## monoclinic CsBaCuF6 (C2/m)
DFT-r2SCAN results
hole effective mass at 2° from the c axis: 12 m0